LAK with a full core hole on r2SCAN geometries predicts that an O atom (neighbours Ga at 1.91 Å (which has 4 O), In at 2.21 Å (4 O), In at 2.33 Å (6 O), In at 2.42 Å (6 O); 1.95 Å from the defect) at an O vacancy (charge +2; the missing O was bonded to 3 In and 1 Zn; nearest metals In at 2.2 Å, Zn at 2.3 Å, In at 2.4 Å, In at 2.6 Å and Ga at 3.1 Å) in am-InGaZnO<sub>4</sub> (spectral broadening 1 eV, measured ZnO peak used as the energy calibration standard) (remark: such values missed their lab check; a learned potential made the glass) has an oxygen K-edge XAS onset (0.25 Mb cross-section threshold) of 531.90 eV, an E<sub>centroid</sub> (O K-edge XAS, 528–548 eV) of 538.02 eV, a X-ray absorption peak energy E<sub>p</sub> (O K edge, 1st of 3 peaks) of 533.0 eV, an O K-edge XAS peak position (peak 2 of 3) of 540.4 eV and an E<sub>peak</sub> (O K-edge absorption, peak 3 of 3) of 546.4 eV. r2SCAN+rVV10 predicts that the reaction O-SiHCl2* + NH2 → O-SiCl2* + NH3 (hydrogen abstraction by a radical; following O-H* + SiHCl3 → O-SiHCl2* + HCl; the grafted Si is bonded to one O of the surface) on hydroxylated α-cristobalite SiO<sub>2</sub>(101) (single silanols, 4.9 OH/nm²) (slab area 1.63 nm² per cell) has a slab HOMO energy vs. vacuum before reaction of -8.08 eV, an E<sub>LUMO</sub> − E<sub>vac</sub> of the slab before reaction of -1.37 eV and a change in outward dipole moment per cell from the initial surface to the transition state of 0.13 e Å.